Relaxed structures from a DFT study of K on In's site in InAl3P4 (P-43m)

They can include metastable forms and reference structures, such as a clean host or a free molecule. Learned potentials proposed many of the starting structures, and made any amorphous part.

A periodic cell (Al18In5KP24, charge -2), relaxed in r2SCAN:
48
Lattice="-5.5794 -5.5794 5.5794 -5.5794 5.5794 5.5794 -5.5794 0 -11.1589" pbc="T T T"
P -7.012 1.421 -7.064
K -11.145 -5.504 -5.575
In -5.55 0.005 -5.631
Al -8.36 2.755 -5.626
Al -8.347 -2.764 -5.545
P -6.982 -1.406 -4.132
P -9.706 1.453 -4.127
P -12.744 3.953 -3.991
P -9.512 -3.93 -3.931
Al -11.131 -2.763 -2.775
Al -5.578 -2.778 -2.78
Al -13.943 -0.053 -2.782
Al -8.371 0.005 -2.801
Al -2.804 0.035 -2.818
Al -11.198 2.752 -2.771
P -4.099 -1.469 -1.469
P -7.033 1.464 -1.473
P -9.687 4.099 -1.472
P -7.009 -4.115 -1.412
P -9.713 -1.402 -1.417
P -12.624 1.419 -1.41
In -5.559 0.002 -0.057
Al -8.368 -2.761 -0.002
In -11.177 0.002 0.047
Al -8.369 2.786 -0.001
P -9.727 -4.112 1.41
P -7.023 -1.4 1.411
P -4.114 1.418 1.404
P -12.639 -1.466 1.46
P -9.707 1.462 1.468
P -7.046 4.104 1.462
Al -11.163 -2.778 2.773
Al -5.607 -2.767 2.768
Al -2.794 -0.052 2.776
Al -13.932 0.036 2.812
Al -8.366 0.005 2.794
Al -5.543 2.751 2.764
P -7.214 -3.943 3.933
P -3.995 3.95 3.98
P -4.136 -1.459 4.136
P -9.748 -1.415 4.122
P -7.032 1.45 4.124
Al -8.385 -2.769 5.539
In -11.177 0.002 5.62
In -5.575 -0.01 5.574
Al -8.38 2.755 5.619
P -7.018 -1.454 7.011
P -9.724 1.419 7.059

A periodic cell (Al18In5KP24, atomic moments summing to 1 μB), relaxed in r2SCAN with forces of up to 0.12 eV/Å left:
48
Lattice="-5.5794 -5.5794 5.5794 -5.5794 5.5794 5.5794 -5.5794 0 -11.1589" pbc="T T T"
P -9.7 -1.48 -7.031
P -7.033 1.397 -7.031
K -10.888 -5.251 -5.845
Al -8.313 -2.743 -5.56
In -5.55 -0.015 -5.604
Al -8.358 2.722 -5.561
P -7.001 -1.418 -4.102
P -9.725 1.442 -4.107
P -9.46 -3.891 -3.827
Al -5.59 -2.802 -2.772
Al -2.858 -0.057 -2.829
Al -13.913 -0.038 -2.814
Al -8.39 0 -2.782
Al -11.221 2.801 -2.817
Al -5.606 2.783 -2.784
Al -11.202 -2.762 -2.722
P -7.053 1.449 -1.453
P -9.711 4.076 -1.452
P -7.031 -4.124 -1.41
P -4.123 -1.501 -1.443
P -9.72 -1.428 -1.415
P -12.635 1.436 -1.438
In -5.577 -0.013 -0.05
Al -8.384 -2.782 0.014
In -11.181 0.012 0.03
Al -8.382 2.767 0.013
P -9.733 -4.118 1.442
P -7.053 -1.416 1.437
P -4.142 1.393 1.442
P -12.632 -1.472 1.455
P -9.719 1.449 1.475
P -7.043 4.099 1.461
Al -5.583 -2.742 2.74
Al -2.76 -0.074 2.75
Al -8.391 0 2.813
Al -5.609 2.717 2.772
Al -13.918 -0.053 2.859
P -7.33 -3.887 3.876
P -3.931 3.869 3.921
P -9.758 -1.436 4.131
P -7.059 1.437 4.146
Al -8.452 -2.758 5.619
In -11.173 0.006 5.623
In -5.553 0 5.552
Al -8.337 2.802 5.645
P -7.002 -1.466 6.995
P -6.999 4.142 7
P -9.708 1.435 7.065

A periodic cell (Al18In5KP24, charge +2, atomic moments summing to 2 μB), relaxed in r2SCAN:
48
Lattice="-5.5794 -5.5794 5.5794 -5.5794 5.5794 5.5794 -5.5794 0 -11.1589" pbc="T T T"
P -9.724 -1.465 -7.011
P -7.008 1.431 -7.048
Al -8.299 -2.728 -5.602
In -5.551 -0.007 -5.589
Al -8.309 2.733 -5.539
P -7.004 -1.423 -4.114
P -9.698 1.444 -4.127
P -9.467 -3.899 -3.895
P -12.836 3.882 -3.899
Al -2.855 -0.035 -2.855
Al -13.892 0.025 -2.839
Al -8.355 0.011 -2.787
Al -5.585 2.79 -2.791
Al -11.178 -2.726 -2.736
Al -11.108 2.732 -2.736
P -4.126 -1.456 -1.458
P -7.036 1.471 -1.463
P -9.691 4.121 -1.455
P -7.015 -4.1 -1.437
P -9.687 -1.424 -1.441
P -12.609 1.429 -1.429
Al -8.366 -2.778 -0.004
In -11.134 0 0.032
In -5.597 0 -0.044
Al -8.368 2.779 -0.002
P -9.719 -4.099 1.429
P -7.047 -1.421 1.433
P -4.129 1.428 1.425
P -7.042 4.125 1.446
P -12.604 -1.452 1.45
P -9.7 1.471 1.459
Al -5.56 -2.727 2.729
Al -5.627 2.735 2.73
Al -13.88 -0.035 2.847
Al -8.379 0.012 2.78
Al -2.845 0.024 2.836
Al -11.151 2.791 2.783
P -7.274 -3.896 3.889
P -3.9 3.883 3.899
P -9.73 -1.426 4.104
P -7.038 1.447 4.122
Al -8.425 2.733 5.537
K -5.584 -5.569 5.576
Al -8.438 -2.726 5.599
In -11.179 -0.008 5.577
In -5.577 0.022 5.574
P -7.012 -1.459 7.005
P -9.729 1.431 7.044

A periodic cell (Al18In5KP24, charge +4), relaxed in r2SCAN with forces of up to 0.11 eV/Å left:
48
Lattice="-5.5794 -5.5794 5.5794 -5.5794 5.5794 5.5794 -5.5794 0 -11.1589" pbc="T T T"
Al -8.426 -0.135 -8.145
P -6.943 1.398 -7.009
Al -8.424 -2.729 -5.627
In -5.517 -0.114 -5.586
Al -8.255 2.785 -5.587
In -11.234 0.054 -5.495
P -9.563 1.4 -4.185
P -9.592 -4.126 -4.132
P -6.984 -1.496 -4.136
P -12.829 3.46 -3.455
Al -11.177 -2.838 -2.871
Al -2.807 -0.447 -2.849
Al -8.267 -0.025 -2.831
Al -10.707 2.797 -2.76
P -12.777 1.795 -1.846
P -9.703 -1.449 -1.574
P -7.093 -4.053 -1.486
P -6.946 1.463 -1.544
P -15.142 -1.479 -1.437
P -9.467 4.179 -1.379
P -4.123 -1.589 -1.333
In -11.032 0.029 -0.073
Al -8.32 -2.658 -0.034
K -0.846 -0.05 0.049
In -5.493 0.086 -0.046
Al -8.236 2.7 -0.017
P -12.535 -1.391 1.36
P -7.044 -1.257 1.356
P -9.691 1.516 1.406
P -6.897 3.956 1.428
P -3.981 1.371 1.493
P -9.328 -3.928 1.789
Al -5.741 -2.703 2.653
Al -13.857 -0.003 2.729
Al -11.128 -2.661 2.807
Al -8.37 0.085 2.782
Al -11.145 2.758 2.802
Al -5.467 2.731 2.864
P -7.742 -3.893 3.453
P -9.781 -1.27 4.127
P -4.358 -1.502 4.204
P -7.026 1.488 4.169
Al -8.551 -2.703 5.508
In -11.327 0.03 5.555
Al -8.452 2.573 5.704
P -7.096 -1.513 6.987
P -9.914 1.381 7.072
Al -8.455 -0.012 8.286

A periodic cell (Al18In5KP24, charge -1, atomic moments summing to 0.5 μB), relaxed in r2SCAN with forces of up to 0.13 eV/Å left:
48
Lattice="-5.5794 -5.5794 5.5794 -5.5794 5.5794 5.5794 -5.5794 0 -11.1589" pbc="T T T"
P -7.028 1.395 -7.054
Al -8.348 -2.702 -5.573
In -5.535 0.015 -5.593
Al -8.364 2.712 -5.607
P -7.008 -1.392 -4.12
P -9.748 1.465 -4.123
P -9.432 -3.77 -3.772
Al -5.598 -2.774 -2.777
Al -8.406 0.02 -2.793
Al -2.788 0.043 -2.765
Al -11.265 2.795 -2.809
Al -5.622 2.795 -2.799
Al -11.227 -2.715 -2.731
P -4.121 -1.472 -1.475
P -7.066 1.458 -1.459
P -9.733 4.099 -1.476
P -7.014 -4.112 -1.394
P -9.735 -1.397 -1.404
P -12.672 1.432 -1.426
In -5.59 -0.032 -0.052
Al -8.39 -2.763 0.019
K -16.16 0.039 0.026
In -11.199 0.029 0.04
Al -8.401 2.791 -0.006
P -12.678 -1.451 1.447
P -7.053 -1.423 1.444
P -4.15 1.404 1.393
P -7.081 4.124 1.446
P -9.72 -4.103 1.457
P -9.732 1.469 1.468
Al -2.796 -0.058 2.729
Al -5.644 2.71 2.71
Al -5.659 -2.811 2.804
Al -8.404 -0.004 2.792
Al -13.927 0.014 2.868
P -3.909 3.805 3.809
P -7.066 -4.121 4.113
P -9.749 -1.454 4.114
P -4.148 -1.463 4.102
P -7.077 1.444 4.122
Al -8.382 -2.826 5.522
In -5.572 0.004 5.536
In -11.154 -0.017 5.618
Al -8.375 2.802 5.616
P -7.029 -1.451 6.968
P -9.734 1.452 7.047
P -7.061 4.105 7.018
Al -8.361 -0.022 8.303

A periodic cell (Al18In5KP24, charge +1, atomic moments summing to 0.5 μB), relaxed in r2SCAN:
48
Lattice="-5.5794 -5.5794 5.5794 -5.5794 5.5794 5.5794 -5.5794 0 -11.1589" pbc="T T T"
P -9.694 -1.47 -7.04
P -7.035 1.404 -7.038
Al -8.299 -2.717 -5.58
In -5.553 -0.01 -5.59
Al -8.333 2.697 -5.522
P -7.007 -1.414 -4.09
P -9.733 1.444 -4.098
P -9.447 -3.872 -3.82
Al -13.873 -0.008 -2.861
Al -5.588 -2.797 -2.767
Al -2.876 -0.062 -2.824
Al -8.389 0.009 -2.772
Al -11.223 2.821 -2.824
Al -5.611 2.79 -2.778
Al -11.206 -2.745 -2.71
P -7.036 -4.114 -1.412
P -4.133 -1.49 -1.429
P -9.714 -1.427 -1.414
P -12.633 1.442 -1.444
P -7.057 1.463 -1.448
P -9.724 4.085 -1.447
K -16.359 0.297 -0.346
Al -8.386 -2.781 0.02
In -11.171 0.022 0.028
In -5.593 -0.004 -0.043
Al -8.39 2.775 0.015
P -7.06 -1.414 1.443
P -4.135 1.402 1.448
P -9.736 -4.109 1.454
P -12.63 -1.455 1.454
P -9.721 1.459 1.477
P -7.05 4.119 1.458
Al -5.573 -2.727 2.733
Al -2.748 -0.07 2.738
Al -5.656 2.697 2.742
Al -8.398 0.007 2.81
Al -13.912 -0.061 2.879
P -3.859 3.79 3.842
P -7.322 -3.892 3.881
P -9.754 -1.433 4.128
P -7.069 1.441 4.152
In -5.544 0.015 5.54
Al -8.458 -2.75 5.618
In -11.171 0.011 5.612
Al -8.336 2.821 5.642
P -6.987 -1.472 6.979
P -6.971 4.176 6.967
P -9.708 1.442 7.06

A periodic cell (Al18In5KP24, charge +1, atomic moments summing to 1.5 μB), relaxed in r2SCAN:
48
Lattice="-5.5794 -5.5794 5.5794 -5.5794 5.5794 5.5794 -5.5794 0 -11.1589" pbc="T T T"
P -9.703 -1.472 -7.032
P -7.041 1.401 -7.038
Al -8.303 -2.727 -5.583
In -5.561 -0.016 -5.591
Al -8.336 2.694 -5.517
P -7.009 -1.424 -4.091
P -9.735 1.439 -4.093
P -9.449 -3.88 -3.822
Al -13.881 -0.012 -2.851
Al -5.587 -2.8 -2.765
Al -2.881 -0.066 -2.825
Al -8.389 0.003 -2.773
Al -11.221 2.812 -2.818
Al -5.613 2.785 -2.776
Al -11.206 -2.75 -2.709
P -7.035 -4.118 -1.41
P -4.134 -1.494 -1.423
P -9.713 -1.433 -1.416
P -12.628 1.432 -1.438
P -7.06 1.457 -1.446
P -9.727 4.08 -1.446
K -16.404 0.298 -0.323
Al -8.388 -2.787 0.02
In -11.171 0.011 0.033
In -5.595 -0.007 -0.038
Al -8.392 2.771 0.017
P -7.063 -1.419 1.443
P -9.741 -4.115 1.453
P -12.632 -1.46 1.46
P -4.136 1.399 1.454
P -9.722 1.454 1.479
P -7.054 4.111 1.464
Al -5.575 -2.732 2.734
Al -2.755 -0.075 2.745
Al -5.656 2.693 2.75
Al -8.397 0.002 2.811
Al -13.912 -0.062 2.882
P -7.335 -3.889 3.875
P -3.873 3.796 3.863
P -9.757 -1.435 4.129
P -7.072 1.437 4.157
Al -8.463 -2.752 5.62
In -11.178 0.003 5.617
In -5.553 0.009 5.552
Al -8.341 2.812 5.644
P -6.996 -1.478 6.988
P -6.98 4.161 6.979
P -9.715 1.434 7.06

A periodic cell (Al18In5KP24, charge +3, atomic moments summing to 0.5 μB), relaxed in r2SCAN with forces of up to 0.13 eV/Å left:
48
Lattice="-5.5794 -5.5794 5.5794 -5.5794 5.5794 5.5794 -5.5794 0 -11.1589" pbc="T T T"
Al -8.419 -0.132 -8.144
P -6.945 1.417 -7.017
Al -8.442 -2.75 -5.619
In -5.548 -0.133 -5.618
Al -8.282 2.812 -5.614
In -11.232 0.039 -5.49
P -9.66 -4.173 -4.2
P -9.544 1.392 -4.192
P -6.983 -1.516 -4.134
P -12.817 3.445 -3.447
Al -11.161 -2.842 -2.898
Al -2.796 -0.435 -2.852
Al -8.262 -0.032 -2.832
Al -10.697 2.785 -2.769
P -12.779 1.776 -1.839
P -9.702 -1.459 -1.579
P -7.086 -4.061 -1.486
P -6.941 1.459 -1.546
P -9.46 4.182 -1.391
P -4.104 -1.585 -1.327
P -15.243 -1.418 -1.348
In -11.026 0.025 -0.076
Al -8.306 -2.653 -0.041
In -5.478 0.095 -0.043
Al -8.23 2.706 -0.019
K -0.927 -0.04 0.069
P -12.543 -1.384 1.359
P -7.023 -1.262 1.355
P -9.682 1.509 1.406
P -6.891 3.957 1.426
P -3.981 1.387 1.504
P -9.32 -3.921 1.785
Al -5.712 -2.708 2.653
Al -13.877 0.041 2.708
Al -11.127 -2.654 2.803
Al -8.355 0.078 2.782
Al -11.13 2.753 2.813
Al -5.445 2.758 2.886
P -7.73 -3.881 3.451
P -9.778 -1.269 4.128
P -4.342 -1.489 4.2
P -7.014 1.484 4.164
Al -8.543 -2.694 5.512
In -11.319 0.046 5.561
Al -8.436 2.554 5.706
P -7.099 -1.501 6.996
P -9.891 1.364 7.08
Al -8.481 -0.063 8.323

A periodic cell (Al18In5KP24, charge +3, atomic moments summing to 0.5 μB), relaxed in r2SCAN with forces of up to 0.12 eV/Å left:
48
Lattice="-5.5794 -5.5794 5.5794 -5.5794 5.5794 5.5794 -5.5794 0 -11.1589" pbc="T T T"
Al -8.351 -0.074 -8.316
P -6.939 1.452 -7.064
P -9.737 -1.563 -6.984
P -9.783 4.189 -6.925
In -5.457 0.004 -5.655
Al -8.393 2.782 -5.683
Al -8.175 -2.729 -5.567
In -11.144 0.002 -5.579
P -6.899 -1.313 -4.154
P -9.639 1.434 -4.171
P -12.701 3.928 -4.021
P -9.03 -3.896 -3.521
Al -2.778 -0.436 -2.787
Al -8.305 0.049 -2.817
Al -11.095 2.687 -2.812
Al -11.067 -2.69 -2.675
P -7.409 -3.933 -1.854
P -12.652 1.426 -1.521
P -6.954 1.465 -1.502
P -4.191 -1.59 -1.382
P -9.689 -1.288 -1.417
P -9.66 3.994 -1.42
Al -8.331 -2.603 -0.029
In -11.182 0.096 0.005
In -5.475 0.1 -0.041
Al -8.315 2.668 -0.016
P -12.479 -1.602 1.31
P -6.966 -1.305 1.366
P -6.961 3.979 1.386
P -4.019 1.444 1.467
P -9.697 1.466 1.452
P -9.264 -3.941 1.789
Al -5.613 -2.729 2.64
Al -13.874 -0.431 2.71
Al -11.144 2.82 2.7
Al -11.101 -2.756 2.815
Al -8.336 0.052 2.757
Al -5.447 2.785 2.85
P -7.663 -3.896 3.475
P -9.774 -1.294 4.086
P -6.98 1.438 4.093
Al -8.512 -2.69 5.518
Al -8.355 2.669 5.546
In -11.235 0.005 5.589
K -5.747 -4.775 5.741
P -6.976 -1.538 6.975
P -9.743 1.416 7.024
Al -8.422 -0.142 8.38

A periodic cell (Al18In5KP24, charge +1, atomic moments summing to 0.5 μB), relaxed in r2SCAN with forces of up to 0.13 eV/Å left:
48
Lattice="-5.5794 -5.5794 5.5794 -5.5794 5.5794 5.5794 -5.5794 0 -11.1589" pbc="T T T"
Al -8.213 -0.015 -8.415
P -6.867 1.408 -7.071
Al -8.312 -2.659 -5.663
Al -8.298 2.63 -5.708
In -5.453 0.029 -5.557
P -9.713 1.525 -4.174
P -7.012 -1.354 -4.142
P -9.469 -3.806 -3.92
Al -11.278 2.838 -2.885
Al -11.158 -2.651 -2.771
Al -5.612 -2.684 -2.756
Al -8.386 0.077 -2.822
Al -2.798 0.169 -2.721
P -12.705 1.422 -1.53
P -7.076 1.562 -1.463
P -9.762 4.124 -1.528
P -7.053 -4.058 -1.445
P -9.697 -1.335 -1.436
P -4.139 -1.325 -1.398
K -15.892 -0.189 -0.303
Al -8.379 -2.702 0
In -11.198 0.096 -0.012
In -5.705 0.071 -0.008
Al -8.475 2.848 -0.035
P -12.707 -1.41 1.332
P -1.393 -1.363 1.322
P -7.217 4.26 1.384
P -9.713 -4.013 1.467
P -7.06 -1.367 1.503
P -9.769 1.536 1.47
P -3.917 1.824 1.734
Al -11.231 -2.709 2.731
Al -6.02 2.817 2.727
Al -5.64 -2.762 2.836
Al -13.94 0.009 2.813
Al -8.486 0.033 2.794
P -3.873 3.441 3.353
P -4.08 -1.387 4.027
P -9.785 -1.428 4.111
P -6.973 -4.115 4.189
P -7.2 1.457 4.164
In -5.485 0.106 5.438
Al -8.275 -2.695 5.469
In -11.188 0.041 5.577
Al -8.413 2.889 5.657
P -6.887 -1.378 6.873
P -9.772 1.493 7.036
Al -8.316 -0.028 8.104

A periodic cell (Al18In5KP24, atomic moments summing to 1 μB), relaxed in r2SCAN:
48
Lattice="-5.5794 -5.5794 5.5794 -5.5794 5.5794 5.5794 -5.5794 0 -11.1589" pbc="T T T"
P -7.059 1.445 -7.043
K -11.105 -4.981 -5.613
Al -8.284 -2.708 -5.59
In -5.568 0.033 -5.626
Al -8.419 2.804 -5.62
P -6.991 -1.386 -4.109
P -9.719 1.475 -4.122
P -9.368 -3.803 -3.758
Al -2.868 -0.061 -2.859
Al -5.578 -2.768 -2.776
Al -8.386 0.039 -2.798
Al -11.218 2.813 -2.824
Al -11.205 -2.712 -2.7
P -12.634 1.448 -1.454
P -7.049 1.481 -1.464
P -9.722 4.104 -1.455
P -7.026 -4.093 -1.419
P -4.126 -1.465 -1.435
P -9.712 -1.384 -1.415
Al -8.382 -2.752 0.005
In -11.189 0.046 0.036
In -5.571 0.04 -0.043
Al -8.38 2.797 0.003
P -9.734 -4.091 1.431
P -12.637 -1.458 1.434
P -7.051 -1.38 1.42
P -1.451 -1.438 1.443
P -4.137 1.438 1.455
P -9.716 1.482 1.467
P -7.035 4.111 1.454
Al -5.566 -2.712 2.705
Al -11.189 -2.764 2.78
Al -2.778 -0.054 2.758
Al -8.383 0.038 2.803
Al -5.557 2.799 2.817
Al -13.892 -0.058 2.867
P -7.388 -3.821 3.788
P -4.146 -1.457 4.144
P -9.763 -1.397 4.115
P -7.046 1.47 4.128
P -4.123 4.1 4.102
Al -8.473 -2.718 5.607
In -11.175 0.033 5.627
In -5.581 0.031 5.572
Al -8.335 2.814 5.628
P -7.021 -1.45 7.006
P -9.696 1.453 7.053
Al -8.394 -0.055 8.393

A periodic cell (Al18In5KP24, atomic moments summing to 1 μB), relaxed in r2SCAN with forces of up to 0.13 eV/Å left:
48
Lattice="-5.5794 -5.5794 5.5794 -5.5794 5.5794 5.5794 -5.5794 0 -11.1589" pbc="T T T"
K -5.786 0.216 -10.692
P -7.04 1.447 -7.065
Al -8.306 -2.719 -5.618
In -5.567 0.039 -5.607
Al -8.415 2.82 -5.646
P -6.998 -1.404 -4.126
P -9.699 1.454 -4.146
P -9.393 -3.819 -3.832
Al -5.572 -2.768 -2.788
Al -8.363 0.029 -2.799
Al -2.801 0.01 -2.819
Al -11.183 -2.694 -2.728
Al -11.142 2.709 -2.747
P -4.126 -1.436 -1.463
P -7.034 1.478 -1.468
P -9.717 4.123 -1.463
P -7.018 -4.092 -1.43
P -9.695 -1.394 -1.423
P -12.63 1.407 -1.425
Al -8.366 -2.76 0.009
In -5.579 0.03 -0.021
Al -8.371 2.792 -0.005
In -11.167 0.011 0.06
P -9.715 -4.106 1.425
P -12.63 -1.476 1.444
P -7.027 -1.407 1.427
P -4.13 1.472 1.436
P -9.702 1.476 1.465
P -7.052 4.113 1.457
Al -11.157 -2.78 2.778
Al -5.608 -2.78 2.765
Al -13.882 -0.033 2.842
Al -8.367 0.01 2.786
Al -2.887 0.006 2.835
Al -5.549 2.827 2.817
P -7.175 -3.998 3.977
P -9.741 -1.409 4.113
P -7.032 1.456 4.112
P -4.189 -1.457 4.162
P -4.186 4.155 4.17
Al -8.405 -2.759 5.537
Al -8.435 2.722 5.534
In -11.193 -0.006 5.601
In -5.63 0.012 5.612
P -7.069 -1.457 7.037
P -9.735 1.428 7.05
P -7.336 3.813 7.307
Al -8.433 -0.057 8.415

A periodic cell (Al18In5KP24, charge -1, atomic moments summing to 0.5 μB), relaxed in r2SCAN with forces of up to 0.13 eV/Å left:
48
Lattice="-5.5794 -5.5794 5.5794 -5.5794 5.5794 5.5794 -5.5794 0 -11.1589" pbc="T T T"
P -7.004 1.374 -7.079
In -5.547 -0.041 -5.609
Al -8.302 2.658 -5.574
Al -8.389 -2.785 -5.542
P -7.02 -1.437 -4.137
P -9.739 1.432 -4.135
P -9.612 -4.009 -3.992
Al -11.148 -2.792 -2.791
Al -5.607 -2.805 -2.792
Al -8.395 -0.018 -2.804
Al -2.813 0.025 -2.793
Al -11.24 2.774 -2.808
Al -5.614 2.776 -2.814
P -4.123 -1.499 -1.485
P -7.059 1.439 -1.476
P -9.709 4.074 -1.486
P -7.037 -4.141 -1.429
P -9.729 -1.437 -1.434
P -12.658 1.417 -1.434
K -16.32 -0.175 -0.307
In -5.597 -0.054 -0.072
Al -8.393 -2.795 -0.006
In -11.184 -0.01 0.01
Al -8.395 2.762 -0.011
P -9.738 -4.132 1.426
P -12.659 -1.463 1.443
P -7.057 -1.444 1.422
P -4.128 1.377 1.377
P -7.07 4.108 1.439
P -9.732 1.44 1.455
Al -2.772 -0.087 2.725
Al -5.647 2.662 2.674
Al -5.654 -2.809 2.787
Al -13.974 0.023 2.804
Al -8.398 -0.021 2.778
P -3.755 3.663 3.693
P -7.129 -4.084 4.049
P -9.753 -1.46 4.103
P -4.123 -1.496 4.087
P -7.061 1.424 4.119
Al -8.386 -2.819 5.512
In -5.548 -0.032 5.514
In -11.175 -0.023 5.583
Al -8.381 2.775 5.615
P -7.001 -1.49 6.958
P -9.743 1.42 7.043
P -7.056 4.061 7.017
Al -8.297 -0.013 8.261

A periodic cell (Al18In5KP24, charge -2), relaxed in r2SCAN with forces of up to 0.16 eV/Å left:
48
Lattice="-5.5794 -5.5794 5.5794 -5.5794 5.5794 5.5794 -5.5794 0 -11.1589" pbc="T T T"
P -7.033 1.383 -7.079
P -9.591 3.93 -7.146
In -5.583 -0.046 -5.659
Al -8.361 2.719 -5.622
Al -8.371 -2.824 -5.536
P -7.001 -1.46 -4.138
P -9.707 1.41 -4.137
P -12.657 3.995 -4.078
P -9.58 -4.046 -3.983
Al -11.137 -2.822 -2.792
Al -13.947 -0.101 -2.785
Al -8.378 -0.037 -2.81
Al -2.844 -0.018 -2.849
Al -11.199 2.729 -2.8
Al -5.585 2.774 -2.82
P -4.106 -1.511 -1.47
P -7.047 1.442 -1.498
P -9.691 4.053 -1.477
P -7.041 -4.139 -1.434
P -9.723 -1.449 -1.44
P -12.639 1.4 -1.436
In -5.568 -0.008 -0.092
Al -8.388 -2.797 -0.007
In -11.184 -0.024 0.013
Al -8.368 2.753 -0.003
P -9.763 -4.165 1.379
P -12.634 -1.494 1.443
P -7.031 -1.406 1.371
P -4.124 1.379 1.399
P -9.715 1.425 1.454
P -7.039 4.074 1.462
Al -5.617 -2.767 2.726
Al -2.783 -0.1 2.748
Al -13.949 -0.015 2.796
Al -8.377 -0.031 2.787
Al -5.536 2.717 2.771
Al -11.165 2.762 2.792
P -7.399 -3.811 3.763
P -4.133 -1.507 4.116
P -9.78 -1.422 4.128
P -7.038 1.413 4.114
K -5.684 -5.368 5.334
Al -8.425 -2.778 5.549
In -11.203 0.004 5.607
In -5.572 -0.046 5.553
Al -8.361 2.733 5.625
P -7.019 -1.493 6.998
P -9.723 1.396 7.061

A periodic cell (Al18In5KP24, charge -2), relaxed in r2SCAN:
48
Lattice="-5.5794 -5.5794 5.5794 -5.5794 5.5794 5.5794 -5.5794 0 -11.1589" pbc="T T T"
P -7.037 1.461 -7.072
In -5.565 0.055 -5.636
Al -8.386 2.795 -5.628
K -11.138 -5.295 -5.531
Al -8.345 -2.722 -5.543
P -6.985 -1.363 -4.134
P -9.716 1.477 -4.127
P -9.447 -3.837 -3.851
Al -11.142 -2.72 -2.758
Al -5.593 -2.741 -2.772
Al -13.964 -0.034 -2.77
Al -8.382 0.034 -2.797
Al -2.823 0.051 -2.826
Al -11.213 2.787 -2.783
P -4.111 -1.437 -1.461
P -7.047 1.501 -1.474
P -9.708 4.131 -1.471
P -7.013 -4.089 -1.402
P -9.728 -1.358 -1.401
P -12.64 1.457 -1.416
In -5.568 0.049 -0.057
Al -8.374 -2.728 -0.001
Al -8.383 2.821 -0.001
In -11.187 0.056 0.055
P -9.736 -4.078 1.407
P -7.031 -1.358 1.406
P -4.124 1.459 1.413
P -12.647 -1.432 1.452
P -9.715 1.504 1.479
P -7.055 4.132 1.461
Al -11.175 -2.746 2.769
Al -5.624 -2.732 2.76
Al -13.929 0.049 2.827
Al -8.378 0.034 2.796
Al -2.8 -0.032 2.765
Al -5.553 2.793 2.779
P -7.26 -3.896 3.896
P -4.065 4.033 4.04
P -9.768 -1.378 4.123
P -4.147 -1.434 4.134
P -7.043 1.477 4.123
Al -8.407 -2.736 5.53
In -11.18 0.044 5.634
In -5.589 0.018 5.577
Al -8.378 2.791 5.621
P -7.036 -1.434 7.014
P -9.722 1.46 7.069
P -7.128 4.023 7.12

A periodic cell (Al18In5KP24, charge +1, atomic moments summing to 0.5 μB), relaxed in r2SCAN with forces of up to 0.14 eV/Å left:
48
Lattice="-5.5794 -5.5794 5.5794 -5.5794 5.5794 5.5794 -5.5794 0 -11.1589" pbc="T T T"
Al -8.425 -0.089 -8.146
P -6.97 1.433 -7.08
P -9.782 4.154 -6.936
Al -8.325 2.836 -5.699
In -5.545 -0.018 -5.63
Al -8.463 -2.76 -5.511
P -9.772 -4.177 -4.235
P -6.948 -1.486 -4.162
P -9.538 1.39 -4.216
P -12.66 -1.442 -4.074
P -12.854 3.372 -3.387
Al -11.099 -2.82 -2.879
Al -2.791 -0.052 -2.864
Al -8.246 -0.027 -2.843
Al -10.698 2.772 -2.79
P -12.823 1.748 -1.767
P -9.672 -1.426 -1.554
P -7.025 -4.069 -1.519
P -6.963 1.481 -1.522
P -4.02 -1.476 -1.384
P -9.511 4.199 -1.431
In -11.051 0.049 -0.089
Al -8.355 -2.758 -0.049
In -5.531 0.037 -0.047
Al -8.259 2.783 -0.011
K -0.87 -0.24 0.264
P -12.586 -1.369 1.337
P -9.68 -4.121 1.393
P -7.035 -1.389 1.383
P -9.663 1.496 1.408
P -4.033 1.362 1.482
P -6.969 4.069 1.472
Al -11.123 -2.739 2.695
Al -5.58 -2.71 2.718
Al -13.934 0.111 2.666
Al -8.354 0.015 2.768
Al -11.081 2.809 2.796
Al -5.465 2.778 2.838
P -7.27 -3.862 3.869
P -9.724 -1.417 4.091
P -7.029 1.463 4.125
P -4.27 -1.447 4.239
In -11.279 -0.028 5.499
Al -8.425 -2.718 5.615
In -5.674 0.041 5.664
Al -8.437 2.566 5.667
P -9.87 1.344 7.027
Al -8.535 -0.082 8.377
